Simulation summary

Ga5AlAs6 (Cm) by r²SCAN => mean electron mass 0.08 m_e
ScCu2InO4 (C2/m) by LDA+U => mean electron mass 0.47 m_e
monoclinic AlGaLi₂O₄ (C2/m, no. 12), +2% biaxial strain in the (001) plane by GGA-PBE => mean electron mass 0.44 m_e
monoclinic lithium sulfate, -2.25% uniaxial strain along [010] by r²SCAN => mean electron mass 0.63 m_e
CuAuRe2O8 (I-4) by GGA-PBEsol => mean electron mass 0.97 m_e
monoclinic zinc selenate (ZnSeO₄) (P2/c, no. 13) by GGA-PBEsol (remark: doubtful: the gap is so narrow that the bands may be inverted) => mean electron mass 0.19 m_e
Tl6SiGeF14 (Cmmm), at 4.5 GPa by LAK => mean electron mass 0.48 m_e
orthorhombic B₄N₃P (Imm2, no. 44) by LDA => mean electron mass 0.32 m_e
monoclinic AlRbPBr (Cc, no. 9), +1.5% biaxial strain in the (100) plane by r²SCAN => mean electron mass 0.31 m_e
β-silicon carbide by GGA-PBEsol (remark: doubtful: the result may have an error that comes from the set-up or the analysis) => mean electron mass 0.29 m_e; vs observed: electron mass = 0.31 m_e (zincblende)
monoclinic Sn₄S₂SeTe (Pm, no. 6), -0.5% biaxial strain in the (100) plane by LDA => mean electron mass 0.22 m_e
tetragonal Sn₂BaCaO₆ (P4/mmm, no. 123) by r²SCAN => mean electron mass 0.20 m_e